Task: estimate the r2SCAN+rVV10 with HSE06 band edges result for phosphorus incorporated on the aluminum sublattice in GaAlSb2 in P-4m2 (ordered phase of the alloy, optimal growth conditions for incorporation, chemical potentials of -0.98 eV (P) and -0.48 eV (Al) relative to their elemental references) (remark: not checked against measurements).
Answer: energy of formation for net charge +2 with the electron chemical potential at the VBM 1.73 eV, energy of formation for net charge +1 with the electron chemical potential at the VBM 2.06 eV, energy of formation for net charge 0 with the electron chemical potential at the VBM 2.78 eV, energy of formation for net charge -1 with the electron chemical potential at the VBM 4.07 eV, energy of formation for net charge -2 with the electron chemical potential at the VBM 5.35 eV and formation energy for E_F in the middle of the band gap 2.61 eV

Task: estimate the r2SCAN with HSE06 band edges result for sodium incorporated on the silicon sublattice in Si2CN4 in Aea2 (Δμ_Na = -1.44 eV, Δμ_Si = -2.98 eV, relative to the elemental phases) (remark: the host itself is unstable; the chemical potentials are unsure; not converged with the cell's size; an unsure finite-size correction; not checked against measurements).
Answer: energy of formation for net charge +3 with the electron chemical potential at the VBM 2.83 eV, energy of formation for net charge -3 with the electron chemical potential at the VBM 13.04 eV and formation energy for E_F in the middle of the band gap 4.39 eV

Q: What does r2SCAN with HSE06 band edges give for Pt on Hf's site in HfZrO4 in P-1 (an ordered alloy, in the growth that favours it most, with chemical potentials relative to the elements of 0 eV for Pt and -9.21 eV for Hf) (remark: not checked against measurements)?
A: The energy of formation for net charge +2 with the electron chemical potential at the VBM is 0.13 eV, the energy of formation for net charge +1 with the electron chemical potential at the VBM is 0.46 eV, the energy of formation for net charge 0 with the electron chemical potential at the VBM is 1.43 eV, the energy of formation for net charge -1 with the electron chemical potential at the VBM is 4.77 eV, the energy of formation for net charge -2 with the electron chemical potential at the VBM is 7.30 eV and the energy of formation for net charge -3 with the electron chemical potential at the VBM is 12.26 eV.

Q: What does r2SCAN+rVV10 with HSE06 band edges give for an interstitial boron atom in rock-salt PbSe (optimal growth conditions for doping, B at 0 eV on a chemical-potential scale where the pure element is 0) (remark: a lower state may be missing; not checked against measurements)?
A: The energy of formation for net charge +3 with the electron chemical potential at the VBM is 1.54 eV, the energy of formation for net charge +2 with the electron chemical potential at the VBM is 2.12 eV, the energy of formation for net charge +1 with the electron chemical potential at the VBM is 2.70 eV and the formation energy for E_F in the middle of the band gap is 2.62 eV.

Task: estimate the r2SCAN with HSE06 band edges result for sulfur incorporated on the oxygen sublattice in rhombohedral BaTiO3 (under the most favourable growth conditions for the dopant, Δμ_S = -0.4 eV and Δμ_O = -2.46 eV relative to the elemental phases) (remark: not checked against measurements).
Answer: energy of formation for net charge +4 with the electron chemical potential at the VBM -3.24 eV, energy of formation for net charge +3 with the electron chemical potential at the VBM -1.45 eV, energy of formation for net charge +2 with the electron chemical potential at the VBM -0.60 eV, energy of formation for net charge +1 with the electron chemical potential at the VBM 1.06 eV, energy of formation for net charge 0 with the electron chemical potential at the VBM 2.20 eV and formation energy for E_F in the middle of the band gap 2.20 eV

Task: estimate the r2SCAN with HSE06 band edges result for an interstitial aluminum atom in cubic La2O3 (optimal growth conditions for doping, Al at -0.44 eV on a chemical-potential scale where the pure element is 0) (remark: a lower state may be missing; not checked against measurements).
Answer: energy of formation for net charge +3 with the electron chemical potential at the VBM -9.28 eV and formation energy for E_F in the middle of the band gap -1.90 eV

Q: What does r2SCAN with HSE06 band edges give for interstitial Fe in wurtzite BeO in P63mc (in the growth that favours it most, with chemical potentials relative to the elements of 0 eV for Fe) (remark: a lower state may be missing; not converged with the cell's size; not checked against measurements)?
A: The energy of formation for net charge -2 with the electron chemical potential at the VBM is 26.33 eV.

Task: estimate the r2SCAN with HSE06 band edges result for ruthenium incorporated on the zinc sublattice in MgZnO2 in Pmc2_1 (ordered phase of the alloy, optimal growth conditions for incorporation, chemical potentials of 0 eV (Ru) and -1.49 eV (Zn) relative to their elemental references) (remark: the host itself is unstable; the chemical potentials are unsure; an unsure finite-size correction; not checked against measurements).
Answer: energy of formation for net charge +3 with the electron chemical potential at the VBM -2.42 eV

Task: estimate the r2SCAN+rVV10 with HSE06 band edges result for an interstitial arsenic atom in stibnite Sb2S3 (optimal growth conditions for doping, As at 0 eV on a chemical-potential scale where the pure element is 0) (remark: a lower state may be missing; not checked against measurements).
Answer: energy of formation for net charge -2 with the electron chemical potential at the VBM 4.42 eV, energy of formation for net charge -3 with the electron chemical potential at the VBM 5.54 eV and formation energy for E_F in the middle of the band gap 1.38 eV

Task: estimate the HSE result for iridium incorporated on the gallium sublattice in GaP (chemical potentials referenced to the elemental phases) (remark: a hybrid suits this metal reservoir poorly; not checked against measurements).
Answer: energy of formation for net charge -2 with the electron chemical potential at the VBM 4.85 eV

Q: What does r2SCAN with HSE06 band edges give for barium incorporated on the silicon sublattice in HfSiO4 in I4_1/amd (under the most favourable growth conditions for the dopant, Δμ_Ba = -5.95 eV and Δμ_Si = -7.1 eV relative to the elemental phases) (remark: not converged with the cell's size; an unsure finite-size correction; not checked against measurements)?
A: The energy of formation for net charge +4 with the electron chemical potential at the VBM is 6.33 eV.

Q: What does r2SCAN with HSE06 band edges give for Y on Al's site in GaAl3P4 in P-43m (an ordered alloy, in the growth that favours it most, with chemical potentials relative to the elements of -3.71 eV for Y and -1.45 eV for Al) (remark: the defect may not keep this charge in a larger cell; not checked against measurements)?
A: The energy of formation for net charge +1 with the electron chemical potential at the VBM is 2.75 eV and the energy of formation for net charge -1 with the electron chemical potential at the VBM is 5.07 eV.

Q: What does r2SCAN with HSE06 band edges give for chromium incorporated on the lead sublattice in PbZrO3 in Pbam (4g site, ⟨d(O)⟩ = 2.50 Å over 4 neighbours, most favourable growth regime, μ_Cr − μ_Cr(elemental) = -2.4 eV, μ_Pb − μ_Pb(elemental) = 0 eV) (remark: not checked against measurements)?
A: The energy of formation for net charge -3 with the electron chemical potential at the VBM is 13.21 eV and the formation energy for E_F in the middle of the band gap is 1.62 eV.

Q: What does HSE give for potassium incorporated on the zinc sublattice in ZnTe (chemical potentials referenced to the elemental phases) (remark: not converged with the cell's size; not checked against measurements)?
A: The energy of formation for net charge +1 with the electron chemical potential at the VBM is 1.50 eV.

Task: estimate the r2SCAN with HSE06 band edges result for Ir on Sc's site in ScAl7N8 in Cm (an ordered alloy, in the growth that favours it most, with chemical potentials relative to the elements of 0 eV for Ir and -3.33 eV for Sc) (remark: the host itself is unstable; the chemical potentials are unsure; the defect may not keep this charge in a larger cell; an unsure finite-size correction; not checked against measurements).
Answer: energy of formation for net charge +4 with the electron chemical potential at the VBM -0.12 eV

Task: estimate the r2SCAN with HSE06 band edges + a polaron self-interaction correction result for sodium incorporated on the aluminum sublattice in InAl3As4 in P-43m (ordered phase of the alloy, optimal growth conditions for incorporation, chemical potentials of -0.92 eV (Na) and -1.14 eV (Al) relative to their elemental references) (remark: not converged with the cell's size; not checked against measurements).
Answer: energy of formation for net charge -1 with the electron chemical potential at the VBM 2.98 eV

Task: estimate the r2SCAN+rVV10 with HSE06 band edges result for potassium incorporated on the aluminum sublattice in Al2SbAs in P-4m2 (ordered phase of the alloy, optimal growth conditions for incorporation, chemical potentials of -1.21 eV (K) and -0.43 eV (Al) relative to their elemental references) (remark: not converged with the cell's size; the defect may not keep this charge in a larger cell; not checked against measurements).
Answer: energy of formation for net charge +3 with the electron chemical potential at the VBM 4.01 eV

Q: What does HSE give for an interstitial tantalum atom in Al7BN8 in Cm (ordered alloy, elemental reference states for all atomic chemical potentials) (remark: a lower state may be missing; an unsure finite-size correction; a hybrid suits this metal reservoir poorly; not checked against measurements)?
A: The energy of formation for net charge +5 with the electron chemical potential at the VBM is -5.40 eV.

Task: estimate the HSE result for arsenic incorporated on the oxygen sublattice in tausonite (SrTiO3) (chemical potentials referenced to the elemental phases) (remark: an unsure finite-size correction; not checked against measurements).
Answer: energy of formation for net charge +7 with the electron chemical potential at the VBM -5.47 eV

Task: estimate the r2SCAN with HSE06 band edges result for sulfur incorporated on the oxygen sublattice in alpha-Ga2O3 in R-3c (under the most favourable growth conditions for the dopant, Δμ_S = 0 eV and Δμ_O = -2.1 eV relative to the elemental phases) (remark: an unsure finite-size correction; not checked against measurements).
Answer: energy of formation for net charge +4 with the electron chemical potential at the VBM -4.85 eV

Q: What does r2SCAN with HSE06 band edges give for erbium incorporated on the aluminum sublattice in MgAl2O4 spinel (under the most favourable growth conditions for the dopant, Δμ_Er = -1.45 eV and Δμ_Al = -0.13 eV relative to the elemental phases) (remark: the guest's 4f shell is frozen; not checked against measurements)?
A: The energy of formation for net charge 0 with the electron chemical potential at the VBM is 2.17 eV, the energy of formation for net charge -1 with the electron chemical potential at the VBM is 9.88 eV and the formation energy for E_F in the middle of the band gap is 2.17 eV.

Q: What does HSE give for tin incorporated on the sulfur sublattice in zinc-blende ZnS (chemical potentials referenced to the elemental phases) (remark: not checked against measurements)?
A: The energy of formation for net charge -1 with the electron chemical potential at the VBM is 7.51 eV and the energy of formation for net charge -2 with the electron chemical potential at the VBM is 10.55 eV.

Task: estimate the r2SCAN with HSE06 band edges result for B on N's site in Ta3N5 in Cmcm (on the 4c site with 4 Ta neighbours at a mean 2.14 Å, with chemical potentials relative to the elements of -1.73 eV for B and -1.02 eV for N) (remark: a lower state may be missing; not checked against measurements).
Answer: energy of formation for net charge +4 with the electron chemical potential at the VBM -3.41 eV

Task: estimate the r2SCAN+rVV10 with HSE06 band edges result for molybdenum incorporated on the magnesium sublattice in Mg3CdTe4 in P-43m (ordered phase of the alloy, optimal growth conditions for incorporation, chemical potentials of -0.03 eV (Mo) and -1.56 eV (Mg) relative to their elemental references) (remark: not checked against measurements).
Answer: energy of formation for net charge +2 with the electron chemical potential at the VBM 0.62 eV, energy of formation for net charge +1 with the electron chemical potential at the VBM 1.37 eV, energy of formation for net charge 0 with the electron chemical potential at the VBM 3.36 eV, energy of formation for net charge -1 with the electron chemical potential at the VBM 4.96 eV and formation energy for E_F in the middle of the band gap 2.75 eV

Task: estimate the HSE result for phosphorus incorporated on the oxygen sublattice in Y3Al5O12 garnet (chemical potentials referenced to the elemental phases) (remark: an unsure finite-size correction; not checked against measurements).
Answer: energy of formation for net charge +7 with the electron chemical potential at the VBM -8.48 eV

Task: estimate the r2SCAN+rVV10 with HSE06 band edges result for bismuth incorporated on the arsenic sublattice in monoclinic As2Se3 (at the 4e position coordinated by 3 Se atoms, mean bond length 2.43 Å, optimal growth conditions for incorporation, with Bi and As chemical potentials of -0.75 and 0 eV referenced to the pure elements) (remark: not converged with the cell's size; not checked against measurements).
Answer: energy of formation for net charge +2 with the electron chemical potential at the VBM 0.56 eV, energy of formation for net charge 0 with the electron chemical potential at the VBM 0.36 eV and formation energy for E_F in the middle of the band gap 0.36 eV

Q: What does r2SCAN+rVV10 with HSE06 band edges give for an interstitial boron atom in Al4Sb3As in P-43m (ordered alloy, under the most favorable growth conditions for the defect, Δμ_B = -0.06 eV relative to the elemental phase) (remark: a lower state may be missing; not checked against measurements)?
A: The energy of formation for net charge +2 with the electron chemical potential at the VBM is 2.90 eV, the energy of formation for net charge +1 with the electron chemical potential at the VBM is 2.78 eV, the energy of formation for net charge 0 with the electron chemical potential at the VBM is 3.76 eV, the energy of formation for net charge -1 with the electron chemical potential at the VBM is 4.81 eV, the energy of formation for net charge -2 with the electron chemical potential at the VBM is 6.53 eV and the energy of formation for net charge -3 with the electron chemical potential at the VBM is 8.46 eV.

Q: What does r2SCAN with HSE06 band edges give for Te on Se's site in Zn4SeS3 in P-43m (an ordered alloy, in the growth that favours it most, with chemical potentials relative to the elements of 0 eV for Te and -0.56 eV for Se) (remark: not checked against measurements)?
A: The energy of formation for net charge +2 with the electron chemical potential at the VBM is 0.85 eV, the energy of formation for net charge 0 with the electron chemical potential at the VBM is 0.40 eV, the energy of formation for net charge -1 with the electron chemical potential at the VBM is 4.39 eV and the formation energy for E_F in the middle of the band gap is 0.40 eV.

Task: estimate the r2SCAN with HSE06 band edges result for titanium incorporated on the aluminum sublattice in rhombohedral perovskite LaAlO3 (under the most favourable growth conditions for the dopant, Δμ_Ti = -0.74 eV and Δμ_Al = -1.19 eV relative to the elemental phases) (remark: not checked against measurements).
Answer: energy of formation for net charge +1 with the electron chemical potential at the VBM -3.79 eV, energy of formation for net charge 0 with the electron chemical potential at the VBM 0.54 eV, energy of formation for net charge -1 with the electron chemical potential at the VBM 5.78 eV and formation energy for E_F in the middle of the band gap -1.13 eV

Q: What does HSE give for Sr on Ga's site in ZnInGaO4 in R3m (with the pure elements as reservoirs) (remark: not checked against measurements)?
A: The energy of formation for net charge +1 with the electron chemical potential at the VBM is 1.66 eV.

Task: estimate the r2SCAN with HSE06 band edges result for Ni on Ce's site in ceria (CeO2) in Fm-3m (in the growth that favours it most, with chemical potentials relative to the elements of -1.31 eV for Ni and -8.97 eV for Ce) (remark: not checked against measurements).
Answer: energy of formation for net charge +5 with the electron chemical potential at the VBM -1.95 eV, energy of formation for net charge +4 with the electron chemical potential at the VBM -0.85 eV, energy of formation for net charge +3 with the electron chemical potential at the VBM -0.44 eV, energy of formation for net charge +1 with the electron chemical potential at the VBM 2.05 eV, energy of formation for net charge 0 with the electron chemical potential at the VBM 3.98 eV and energy of formation for net charge -1 with the electron chemical potential at the VBM 4.94 eV

Task: estimate the r2SCAN+rVV10 with HSE06 band edges result for selenium incorporated on the tellurium sublattice in rhombohedral Bi2Te3 (3a site, 6-fold coordinated by Bi, average neighbour distance 3.27 Å, at the chemical potentials giving the lowest formation energy, μ_Se = -0.82 eV and μ_Te = -0.45 eV referenced to the elements) (remark: the defect may not keep this charge in a larger cell; not checked against measurements).
Answer: energy of formation for net charge -2 with the electron chemical potential at the VBM 2.62 eV